DFT results

[HSE06 hybrid DFT] O-deficient site (V_O) with 2 H added, close to the a-Al2O3/a-InGaZnO4 interface, 0.6 Å deep in a-Al2O3, measured from interface 1 (remark: one site in one model; a lower structure may be missing; the passivant doesn't stay bonded at the defect; not checked against measurements): BE (positive if bound) vs. 2 separate interstitial H 5.2 Å into a-Al2O3, EF set at the a-InGaZnO4 VBM = -0.44 eV, EB (bound if positive) relative to 2 separate interstitial H atoms at 5.2 Å in a-Al2O3, for EF = E_midgap(a-InGaZnO4) = -0.44 eV, Eb (positive = bound) vs. 2 isolated interstitial H atoms 5.2 Å into a-Al2O3, EF at the CBM of a-InGaZnO4 = -0.44 eV